At the r²SCAN level, ThPtAl(21-30) surface [P-62m] shows a surface energy of 1.5 J/m2. At the r²SCAN level, the (210) surface of La2BeO4 [Pnma] shows a surface energy of 0.7 J/m2. According to r²SCAN, zinc orthosilicate-III(210) surface [Pnma] has a surface energy of 0.8 J/m2. According to r²SCAN, the (100) surface of HfZr7 [Immm] has a surface energy of 1.9 J/m2. According to r²SCAN+rVV10, Tl5Hg2Te5(110) surface [C2/m] has a surface energy of 0.4 J/m2. At the r²SCAN+rVV10 level, GaAsS3(150) surface [Cmc2_1] (remark: perhaps lowered by a distortion) shows a surface energy of 0.3 J/m2. According to r²SCAN, SrPd4Sb2(221) surface [P4_2/mnm] has a surface energy of 0.9 J/m2. At the r²SCAN level, Zr2PbN(10-11) surface [P6_3/mmc] shows a surface energy of 1.3 J/m2. At the PBEsol level, the (100) surface of Cu3TiTe4 [P-43m] shows a surface energy of 0.5 J/m2. At the r²SCAN level, Mg3WO6(01-12) surface [R-3] shows a surface energy of 1.2 J/m2. According to r²SCAN, zinc metagermanate ilmenite(0001) surface has a surface energy of 0.6 J/m2. According to r²SCAN+rVV10, AgCuIn2Te2Se2(110) surface [C2] has a surface energy of 0.5 J/m2. At the r²SCAN level, the (110) surface of Zn3BeSe4 [P-43m] shows a surface energy of 0.4 J/m2. According to r²SCAN, the (110) surface of Ba2NiWO6 [Fm-3m] has a surface energy of 1.1 J/m2. At the r²SCAN+rVV10 level, Sr2Al2O5(310) surface [Ima2] (remark: may be polar) shows a surface energy of 2.1 J/m2. According to r²SCAN, Cu4Zn3Ga(112) surface [P4/mmm] has a surface energy of 1.2 J/m2.